First-principles data

r²SCAN+rVV10 run on Hf17.7Ti8.7Al8.3O65.3 glass (remark: a learned potential made the glass) finished: density = 6.817 g/cm³, Young's modulus = 140.148 GPa, mean coordination of the cations = 5.815, mean bond length = 2.013 Å, formation energy = -3.507 eV/atom
r²SCAN+rVV10 run on Zr27Ti6.3O66.7 glass (remark: a learned potential made the glass) finished: density = 5.23 g/cm³
r²SCAN+rVV10 run on AsSbSe glass (atomic ratio As:Sb:Se = 35:31:34) (remark: a learned potential made the glass) finished: harmonic heat capacity (500 K) = 0.271 J/(g K), harmonic heat capacity (600 K) = 0.272 J/(g K)
r²SCAN+rVV10 run on amorphous Si48B27N25 at 2.576 g/cm³ (remark: a learned potential made the glass) finished: pressure = 1.3 GPa